Q: What does DFT (PBEsol) give for Rh4AlZn3 (Im-3m)?
A: The formation energy from the elements is -0.6 eV atom⁻¹.

Q: What does r2SCAN+rVV10 give for TaMo5Pt2 (P-4m2) (remark: doubtful: it includes the strain energy of another functional's geometry)?
A: The formation energy from the elements is -0.2 eV atom⁻¹.

Task: estimate the PET-MAD-S 1.6 (machine-learned potential) result for VTiC (R3m).
Answer: formation energy from the elements -0.7 eV atom⁻¹

Task: estimate the MACE-MPA-0 (machine-learned potential) result for WGeSi (I4mm).
Answer: formation energy from the elements -0.1 eV atom⁻¹

Q: What does DFT (PBEsol) give for half-Heusler TiIrSb?
A: The formation energy from the elements is -0.8 eV atom⁻¹.

Task: estimate the MACE-MPA-0 (machine-learned potential) result for rocksalt zinc(II) selenide.
Answer: formation energy from the elements -0.4 eV atom⁻¹
Measurements on ZnSe (F-43m) find a formation enthalpy of -163 kJ/mol, or -0.8447 eV/atom (298 K).

Task: estimate the PET-OMAD-S (machine-learned potential) result for HgZn2S3 (P3m1).
Answer: formation energy from the elements -0.6 eV atom⁻¹

Task: estimate the SCAN result for ZrVC2 (P4/mmm) (remark: doubtful: it includes the strain energy of another functional's geometry).
Answer: formation energy from the elements -0.6 eV atom⁻¹